Calculated properties

Crystal	Symmetry	System	Method	Remark	Result
Mn3O2F4	No. 136	-	r²SCAN+U	-	theoretical density 4.25 g/cm^3; energy relative to competing phases 30 meV atom⁻¹
HgAu3I3	C2/m	-	r²SCAN+rVV10	-	net magnetic moment μ 0.0 μB/atom
cadmium polonide	No. 216	-	Boltzmann equation in r²SCAN+rVV10	without scattering by electrons	κL anisotropy (max/min) at room temperature from the r²SCAN phonon BTE 1.00; 300 K lattice thermal conductivity (LTC) in the lowest-κ direction from r2SCAN Boltzmann transport calculations 2.46 W/m-K; average lattice thermal conductivity at room temperature (r2SCAN+rVV10) 2.46 W/m-K
InZnAgSe3	No. 8	temperature: 900, bands: hse06, doping: 19	Boltzmann transport in two models of scattering (r²SCAN's bands fitted to HSE06's, with spin-orbit coupling)	-	two-signed thermopower at 900 K -122 uV/K
CsGaS3	P21/c	(010) surface	r²SCAN	-	specific surface energy 0.1 J m⁻²
AgCu4Hf	No. 216	-	r²SCAN	-	computed energy gap 0.0 eV
CdSbS2Cl	Pnma	-	HSE06	-	computed energy gap 2.5 eV
TlPd2Ac	No. 51	-	r²SCAN	-	atomic volume 24 Å³ per atom